Simulation summary

Within HSE06, Sr on the Rb site (site 3 of 3) in ordered Rb1.5K0.5ZnGe (Pm) (1 in every 12 substituted) (remark: doubtful) is found to have a calculated largest eigenvalue gap in the neighborhood of the Fermi level of 0.425 eV and a net μ_spin per cell of 1 μ_B. Within PET-MAD-S 1.6 (machine-learned potential), PbGeSi14C4 (P1) is found to have a transverse sound velocity vt of the polycrystalline aggregate of 4.424 km/s and an elastic Debye temperature θD of 570.9 K. Within rev-vdW-DF2, the (110) surface of MgTaPt2 (P4/mmm) (6.1 Å film) (remark: doubtful: it includes the strain energy of another functional's geometry) is found to have a surface energy per unit area of 2.09 J/m^2. Within HSE06, Al on the Pt site in Ca2Pt3Sn (R-3m) (1 in every 12 substituted) is found to have a substitution energy of 0.69 eV. Hf on the Gd site (site 2 of 2) in hexagonal GdInO3 (1 in every 6 substituted) was studied in PBEsol, where its calculated largest eigenvalue gap in the neighborhood of the Fermi level equals 1.490 eV and its calculated energy of the lowest unoccupied state relative to the highest occupied state equals 0.000 eV. Pb on the Sn site in NbMoSn4 (I4/mcm) (1 in every 16 substituted) was studied in HSE06, where its DOS within ~0.4 eV of EF equals 0.454 states/eV per atom. Co on the Cu site in Cu2MnSiSe4 (Pmn2_1) (1 in every 8 substituted) was studied in rVV10+U, where its net μ_spin per cell equals 22 μ_B and its largest local magnetic moment (spin contribution) equals 4.525 μ_B. N substituting for C (site 2 of 2) in Hf4Ti2Al3C3 (C2/c) (1 in 6) was studied in r2SCAN+SOC (remark: doubtful: it includes the strain energy of another functional's geometry), where its substitution energy equals -1.76 eV. Within HSE06, MgCo4Ga3 (11-20) (R-3m) (film 4.0 angstroms in thickness) is found to have a magnetization M of 0.93 μB per atom. Within MACE-MPA-0 (machine-learned potential), a neutral N interstitial in Nb8Pd (I4/mmm) (27-atom cell, Pd-rich) is found to have an energy of formation of -2.23 eV. MgGe2O5 (C2/c) was studied in r2SCAN, where its unit-cell edge length a equals 7.168 angstrom, its lattice parameter b equals 8.182 angstrom and its lattice parameter c equals 6.975 angstrom. Within HISS, Al on the Si site in Rh2AgSi (P4/mmm) (1 in every 8 substituted) is found to have a DOS within ~0.4 eV of EF of 0.325 states/eV per atom.